formula  space group  case  functional  enthalpy of formation [eV/atom]  experiment
Hg2P3Cl  C2/c  -  r²SCAN+rVV10  -0.31  -
ScSiBr  P-3m1  -  r²SCAN+rVV10  -1.19  -
wurtzite lithium chloride  -  -  DFT-r2SCAN  -2.07  LiCl (Fm-3m): formation enthalpy = -97.7 kcal/mol, or -2.12 eV/atom (single crystal, 298 K)
hexagonal lanthanum(III) bromide  P6_3/m  no spin  DFT-r2SCAN  -2.31  LaBr3 (P63/m): formation enthalpy = -907.09 kJ/mol (298 K)
CsAs4O6I  P6/mmm  -  vdW-DF3-opt2  -1.40  -
LiMgPtSb  F-43m  -  r²SCAN+rVV10  -0.45  -
VCuGa2  P4/mmm  -  DFT-r2SCAN  -0.21  -
Ag7Pd2  P-31m  -  r²SCAN+rVV10  -0.05  -